Within rev-vdW-DF2, an ordered monolayer of the carboxylic acid C7HF5O2 (R-COOH → RCOO* + ½ H2, R = pentafluorophenyl) on bare Ir(111) substrate (Γ = 3.93 molecules nm⁻², 2/cell) is found to have an average number of bonds anchoring the adsorbate to the surface of 2 per molecule and an average length of the bonds between the molecule's oxygen and surface iridium of 2.11 Å.

An ordered monolayer of the thiol C6H6S (R-SH → RS* + ½ H2, R = phenyl) on bare WC(0001), ending in W (Γ = 4.55 molecules nm⁻², 2/cell) was studied in rev-vdW-DF2, where its average number of bonds anchoring the adsorbate to the surface equals 3 per molecule and its average length of the bonds between the molecule's sulfur and surface tungsten equals 2.44 Å.